First-principles data

K2MnCl4Br2 [I4/mmm], (101) surface, 11.3 Å film
functional: DFT-PBEsol
net magnetic moment μ: 0.33 μ_B/atom

MnSbS₂Cl [Pnma], (010) surface, 5.7 Å thick
functional: DFT-r2SCAN
remark: not the ground state
net magnetic moment μ: 1.00 μ_B/atom

MnCuGa [P6₃/mmc]
functional: DFT-r2SCAN
net magnetic moment μ: 1.21 μ_B/atom

FeRhPdZn [F4̄3m], (110) surface, 8.4 Å thick
functional: DFT-HSE06
net magnetic moment μ: 1.05 μ_B/atom

VSn2S4Se2 [C2/m]
functional: DFT (LDA)
net magnetic moment μ: 0.11 μ_B/atom

Fe [P6/mmm], (112̄0) surface, 5.7 Å thick
functional: MGGAC
net magnetic moment μ: 2.76 μ_B/atom

UCuGa [P6₃/mmc]
functional: DFT (LDA)
net magnetic moment μ: 0.77 μ_B/atom

TiVSn₂S₈ [P2/m], freestanding sheet, 1 ML
functional: DFT-r2SCAN
net magnetic moment μ: 0.08 μ_B/atom

Li₂RuBr₆ [P3̄1m], freestanding sheet, 1 ML
functional: rVV10
net magnetic moment μ: 0.22 μ_B/atom

Na₃LiNpO₅ [Cm]
functional: PBEsol+SOC
net magnetic moment μ: 0.08 μ_B/atom

Nb5Mo4Fe [P4/mmm]
functional: DFT-HSE06
net magnetic moment μ: 0.11 μ_B/atom

Co₂Pt₂Ni₃ [R3̄m]
functional: DFT-r2SCAN
net magnetic moment μ: 0.98 μ_B/atom

V2Fe3Al [P4/mmm]
functional: DFT-r2SCAN
net magnetic moment μ: 0.17 μ_B/atom

MnFe₃Ni [I4mm]
functional: DFT-r2SCAN
net magnetic moment μ: 2.53 μ_B/atom

Ru₂Co₃Ni₂ [Cm], (010) surface, 7.1 Å thick
functional: DFT-PBEsol
net magnetic moment μ: 0.75 μ_B/atom

CoMnS3 [P21/m]
functional: HISS
net magnetic moment μ: 0.80 μ_B/atom

Nb2Co7 [C2/m], (001) surface, 5.8 Å film
functional: DFT-PBEsol
net magnetic moment μ: 0.84 μ_B/atom

EuTiO₃Cl, slab model of the (100) surface, thickness ≈ 9 Å, S substituted for the outermost O
functional: HSE12
net magnetic moment μ: 1.00 μ_B/atom

MnCo₅ [P4/mmm]
functional: HSE03
remark: doubtful
net magnetic moment μ: 2.14 μ_B/atom

LaTaGe, slab model of the (100) surface, about 8 Å thick, orientation given in the ordered crystal's axes, with cerium in place of the outermost lanthanum
functional: DFT-PBEsol
net magnetic moment μ: 0.20 μ_B/atom

MgNd₂Ni₂ [P4/mbm]
functional: DFT-r2SCAN
net magnetic moment μ: 1.37 μ_B/atom

YZrAs, slab model of the (100) surface, about 8 Å thick, orientation given in the ordered crystal's axes, with erbium in place of the outermost yttrium
functional: DFT-PBEsol
net magnetic moment μ: 0.36 μ_B/atom

Sr₂MnTeO₆ [I4/m]
functional: DFT-r2SCAN
remark: not the ground state
net magnetic moment μ: 0.50 μ_B/atom

CoCu [P4/nmm], (100) surface, 7.1 Å thick
functional: DFT-PBEsol
net magnetic moment μ: 0.83 μ_B/atom

BaMnFeP₂ [I4̄m2], (100) surface, 5.7 Å thick
functional: r2SCAN+rVV10
net magnetic moment μ: 1.08 μ_B/atom

TiIr₂RhAl₄ [R3̄m], (112̄0) surface, 4.3 Å thick
functional: HISS
remark: not the ground state
net magnetic moment μ: 0.13 μ_B/atom

MnNi3 [P63/mmc], (0001) surface, 4.0 Å film
functional: AM05
net magnetic moment μ: 1.38 μ_B/atom

TiCr3CuTe8 [R3m]
functional: DFT-r2SCAN
net magnetic moment μ: 0.63 μ_B/atom

LaCo₂Pt₂Si [Cmmm]
functional: DFT-r2SCAN
net magnetic moment μ: 0.40 μ_B/atom

Fe₃B₂ [P4/mbm], (101) surface, 6.3 Å thick
functional: DFT-PBEsol
net magnetic moment μ: 1.03 μ_B/atom

Co₄Pd₂Ni [R3m]
functional: DFT-r2SCAN
net magnetic moment μ: 1.28 μ_B/atom

CoCuAl₃ [R3m], (112̄0) surface, 5.5 Å thick
functional: DFT-HSE06
net magnetic moment μ: 0.37 μ_B/atom